Simulation summary

r2SCAN run on orthorhombic ScNi3 in Cmcm, (100) surface finished: surface energy γ = 2.06 J/m^2
r2SCAN+rVV10 run on CsCu2Sb in P4212, (001) surface finished: surface energy γ = 0.16 J/m^2
r2SCAN+rVV10 run on tetragonal LaZnPO in P4/nmm, (103) surface (remark: may be polar) finished: surface energy γ = 1.13 J/m^2
r2SCAN run on monoclinic Ta12MoO33 in C2, (20-1) surface (remark: may be polar) finished: surface energy γ = 1.18 J/m^2
r2SCAN+rVV10 run on L12 Ni3Ge in Pm-3m, (110) surface finished: surface energy γ = 2.51 J/m^2
r2SCAN run on rhombohedral Pb2HfSnO6 in R3, (02-21) surface finished: surface energy γ = 1.07 J/m^2
r2SCAN+rVV10 run on rhombohedral CdPdF6 in R-3, (01-12) surface finished: surface energy γ = 0.49 J/m^2
r2SCAN+rVV10 run on LaCdAsSe in Pmmn, (010) surface finished: surface energy γ = 0.74 J/m^2